Simulation summary

## CaPd3Sb in Imma, orthorhombic
DFT-r2SCAN results
optical reflectivity R at 450 nm: 52 %
optical reflectivity R at 550 nm: 57 %
optical reflectivity R at 633 nm: 59 %
optical reflectivity R at 650 nm: 60 %

## ZnPtAsO6 in P-31c, trigonal
DFT-r2SCAN results
saturation magnetic polarisation J_s: 0.12 T
spin polarisation at the Fermi level: -90 %

## SrFe(SeO4)2 in P-1, triclinic
DFT-HSE06 results
maximum absolute local magnetic moment on Fe (atomic-sphere integration): 3.52 μB

## Ti3Co4Ge2Si2 in Immm, orthorhombic
DFT-r2SCAN results
⟨q_Bader⟩(Ti): 1.43 e
⟨q_Bader⟩(Co): -0.56 e
⟨q_Bader⟩(Ge): -0.97 e
⟨q_Bader⟩(Si): -0.06 e

## Sr5Sb2O2 in Ima2
r2SCAN+rVV10 results
electron effective mass m_n* (density of states): 0.81 m_e
effective density of states for electrons at T = 300 K: 1.8e+19 cm⁻³
energy separation to the next conduction band: 0.00 eV
valence-band hole effective mass: 0.54 m_e
density of states effective mass of holes: 1.1 m_e
effective density of states for holes at T = 300 K: 3.1e+19 cm⁻³

## Y2MgPtO6 in P21/c, monoclinic
DFT-r2SCAN results
C44: 93.8 GPa
C55: 63.4 GPa
C66: 100 GPa
C15: -6.9 GPa
C25: -8.1 GPa
C35: 17.5 GPa

## YbAg2 in Imma, orthorhombic
DFT-r2SCAN results
unscreened intraband plasma energy: 4.16 eV
smallest principal Drude plasma energy ħω_p: 3.86 eV
first (lowest) plasmon energy: 8.50 eV
plasmonic figure of merit −ε′/ε″ at 633 nm: 0.75
solar absorptance α_s (opaque): 28 %
T_lum (film thickness 10 nm): 30 %

## Fe3NiSi4 in R3
DFT-r2SCAN results
remark: metallic, and in good metals electrons carry most of the heat
B/G: 1.66
longitudinal wave velocity: 7.92 km/s
shear-wave speed c_s: 4.58 km/s
average acoustic velocity: 5.09 km/s
Debye temperature: 685 K
minimum lattice thermal conductivity κ_min: 1.9 W m-1 K-1